Fr₃CuAg₂Sb₂ in No. 12 by r2SCAN+D4+SOC (remark: doubtful: it includes the strain energy of another functional's geometry) => energy of formation -0.31 eV/atom
Zn₄TaNbO₉ in No. 158 by TPSS => calculated band gap 2.91 eV